Calculated properties

crystal  space group  case  method  result
La1 Nb3 O12 Sm2  I41/amd  temperature: 1200  PET-OMat corrected by r2SCAN, by classical dynamics  average coefficient of linear thermal expansion between 300 K and 1200 K from MD simulations using a DFT-corrected machine-learning potential 4.9 ×10⁻⁶ K⁻¹
Hf2 O9 P2  C2/m  temperature: 1200  PET-MAD corrected by r2SCAN  average coefficient of linear thermal expansion between 300 K and 1200 K from MD simulations using a DFT-corrected machine-learning potential 2.8 ×10⁻⁶ K⁻¹; difference between the largest and smallest axial thermal expansion coefficients over 300–1200 K from molecular dynamics with a DFT-corrected potential 13.6 ×10⁻⁶ K⁻¹; abs(mean αL) over 300–1200 K 2.8 ×10⁻⁶ K⁻¹
LaTaO4  Cmc21  temperature: 1200  PET-MAD corrected by r2SCAN  average coefficient of linear thermal expansion between 300 K and 1200 K from MD simulations using a DFT-corrected machine-learning potential 8.1 ×10⁻⁶ K⁻¹; abs(mean αL) over 300–1200 K 8.1 ×10⁻⁶ K⁻¹
Ar1 O6 Si3  R-3m  temperature: 1200  PET-MAD corrected by r2SCAN  average coefficient of linear thermal expansion between 300 K and 1200 K from MD simulations using a DFT-corrected machine-learning potential -1.5 ×10⁻⁶ K⁻¹; difference between the largest and smallest axial thermal expansion coefficients over 300–1200 K from molecular dynamics with a DFT-corrected potential 1.4 ×10⁻⁶ K⁻¹; abs(mean αL) over 300–1200 K 1.5 ×10⁻⁶ K⁻¹
tetragonal LaVO4  -  temperature: 1200  PET-MAD corrected by r2SCAN  average coefficient of linear thermal expansion between 300 K and 1200 K from MD simulations using a DFT-corrected machine-learning potential 5.8 ×10⁻⁶ K⁻¹; difference between the largest and smallest axial thermal expansion coefficients over 300–1200 K from molecular dynamics with a DFT-corrected potential 7.2 ×10⁻⁶ K⁻¹; abs(mean αL) over 300–1200 K 5.8 ×10⁻⁶ K⁻¹
zircon-type ScVO4  -  temperature: 1200  PET-MAD corrected by r2SCAN, by classical dynamics  average coefficient of linear thermal expansion between 300 K and 1200 K from MD simulations using a DFT-corrected machine-learning potential 8.6 ×10⁻⁶ K⁻¹
tetragonal zircon BiVO4  I41/amd  temperature: 1200  PET-MAD corrected by r2SCAN, by classical dynamics  average coefficient of linear thermal expansion between 300 K and 1200 K from MD simulations using a DFT-corrected machine-learning potential 10.3 ×10⁻⁶ K⁻¹
defect pyrochlore TlTaO3  -  temperature: 1200  PET-MAD corrected by r2SCAN  average coefficient of linear thermal expansion between 300 K and 1200 K from MD simulations using a DFT-corrected machine-learning potential 8.6 ×10⁻⁶ K⁻¹; difference between the largest and smallest axial thermal expansion coefficients over 300–1200 K from molecular dynamics with a DFT-corrected potential 0.0 ×10⁻⁶ K⁻¹; abs(mean αL) over 300–1200 K 8.6 ×10⁻⁶ K⁻¹
La1 N2 Pr1  P3m1  temperature: 1200  PET-OMat corrected by r2SCAN  average coefficient of linear thermal expansion between 300 K and 1200 K from MD simulations using a DFT-corrected machine-learning potential 2.9 ×10⁻⁶ K⁻¹; abs(mean αL) over 300–1200 K 2.9 ×10⁻⁶ K⁻¹
β-LaSc3(BO3)4  R32  -  PET-MAD corrected by r2SCAN  average coefficient of linear thermal expansion between 300 K and 1200 K from MD simulations using a DFT-corrected machine-learning potential 6.9 ×10⁻⁶ K⁻¹; abs(mean αL) over 300–1200 K 6.9 ×10⁻⁶ K⁻¹; difference between the largest and smallest axial thermal expansion coefficients over 300–1200 K from molecular dynamics with a DFT-corrected potential 11.0 ×10⁻⁶ K⁻¹